DFT results

## TaCoCuAl (F-43m, no. 216), rhodium at the cobalt position (Rh_{Co}), 1 in 8
TASK results
computed gap between the highest occupied and lowest unoccupied levels: 0.044 eV

## cubic SrTiO3 (Pm-3m, no. 221), cerium at the strontium position (Ce_{Sr}), 12.5% Ce
HSE06 results
computed gap between the highest occupied and lowest unoccupied levels: 0.000 eV
max. atomic spin moment m_s: 0.973 μB

## CaTiF5 (C2/c, no. 15), lead at the titanium position (Pb_{Ti}), 16.7% Pb
HISS results
computed gap between the highest occupied and lowest unoccupied levels: 2.984 eV
net spin magnetisation per cell: 4 μB
max. atomic spin moment m_s: 0.774 μB

## Hg3SeTe2 (P3m1, no. 156), neutral interstitial oxygen atom (O_{i}), 36-atom cell
r²SCAN results
computed gap between the highest occupied and lowest unoccupied levels: 0.000 eV

## Ge8SSe6Te (P1, no. 1), arsenic at the selenium position (As_{Se}) (site 3 of 6), 1 in 12
HSE06 results
remark: doubtful: it relaxed to a cell whose proportions differ from the given one's by over 8%
computed gap between the highest occupied and lowest unoccupied levels: 0.000 eV

## RbGaBiH (P3m1, no. 156), tellurium at the bismuth position (Te_{Bi}), 11.1% Te
PBEsol results
computed gap between the highest occupied and lowest unoccupied levels: 0.000 eV

## RuAl2 (I4/mmm), Pd substituting for Al, 25% Pd
PBEsol results
computed gap between the highest occupied and lowest unoccupied levels: 0.000 eV

## MgSiO3 ilmenite, iridium at the silicon position (Ir_{Si}), 1 in 14
DD-r2SCANH results
computed gap between the highest occupied and lowest unoccupied levels: 3.682 eV
net spin magnetisation per cell: 1 μB
max. atomic spin moment m_s: 0.767 μB

## Ga8PAs4Sb3 (Cm, no. 8), neutral antimony monovacancy (V_{Sb}) (site 3 of 3), 32-atom cell
r²SCAN results
computed gap between the highest occupied and lowest unoccupied levels: 0.000 eV

## KInW2O8 (P-3m1, no. 164), neutral oxygen monovacancy (V_{O}) (1-fold site), 36-atom cell
CAM-B3LYP results
computed gap between the highest occupied and lowest unoccupied levels: 6.430 eV

## NaCdVO4 (Cmcm, no. 63), phosphorus at the oxygen position (P_{O}) (2-fold site), 1 in 16
PBEsol results
computed gap between the highest occupied and lowest unoccupied levels: 0.186 eV

## Hf2TiVO8 (Pmmm, no. 47)
HSE06 results
computed gap between the highest occupied and lowest unoccupied levels: 2.476 eV
max. atomic spin moment m_s: 0.892 μB

## Mg2SiO4 (P-3m1, no. 164), nickel at the silicon position (Ni_{Si}), 1 in 6
RS-DDH results
computed gap between the highest occupied and lowest unoccupied levels: 0.000 eV
net spin magnetisation per cell: 4 μB
max. atomic spin moment m_s: 2.114 μB

## AgVF6 (P42/mcm, no. 132), neutral vanadium-on-silver antisite defect, 32-atom cell
DD-PBE0 results
computed gap between the highest occupied and lowest unoccupied levels: 2.688 eV
net spin magnetisation per cell: 4 μB
max. atomic spin moment m_s: 1.613 μB

## Hg6Zn11FeSe18 (P31m, no. 157)
LDA results
remark: doubtful: the moment doesn't fit the electron count, so bands are partly filled on this k-mesh
computed gap between the highest occupied and lowest unoccupied levels: 0.000 eV

## Cs2BrClF2 (I4mm, no. 107), neutral bromine monovacancy (V_{Br}), 30-atom cell
HSE06 results
computed gap between the highest occupied and lowest unoccupied levels: 2.796 eV
net spin magnetisation per cell: 1 μB
max. atomic spin moment m_s: 0.532 μB

## In8P4As3Sb (P3m1), neutral Sb-on-P antisite (site 3 of 4), 48-atom cell
LDA results
computed gap between the highest occupied and lowest unoccupied levels: 0.000 eV

## Y2Sc3In2N7 (I4mm, no. 107), oxygen at the nitrogen position (O_{N}) (next to 5 Sc and 1 Y), 7.14% O
TASK results
computed gap between the highest occupied and lowest unoccupied levels: 0.000 eV

## Cu2HgSnTe4 (I-42m, no. 121), selenium at the tellurium position (Se_{Te}), 1 in 16
SG4 results
computed gap between the highest occupied and lowest unoccupied levels: 0.000 eV

## CuC4N2H4Cl2, neutral Cl vacancy in a sheet, 26-atom cell
HSE12 results
computed gap between the highest occupied and lowest unoccupied levels: 1.479 eV
net spin magnetisation per cell: 1 μB
max. atomic spin moment m_s: 0.708 μB

## MgVO3 (Cmcm, no. 63)
HSE06 results
computed gap between the highest occupied and lowest unoccupied levels: 4.037 eV
max. atomic spin moment m_s: 0.784 μB

## Fr2AsOF5 (I4mm, no. 107), neutral fluorine monovacancy (V_{F}) (site 1 of 2), 36-atom cell
r2SCANh results
computed gap between the highest occupied and lowest unoccupied levels: 2.409 eV
net spin magnetisation per cell: 1 μB
max. atomic spin moment m_s: 0.152 μB

## ordered Sn0.1875Ge0.4375Si0.375 (R3m, no. 160)
r²SCAN results
computed gap between the highest occupied and lowest unoccupied levels: 0.000 eV

## P2Se (P21/m), S substituting for P (next to 3 P), 1 in 16
r2SCAN+rVV10 results
computed gap between the highest occupied and lowest unoccupied levels: 0.000 eV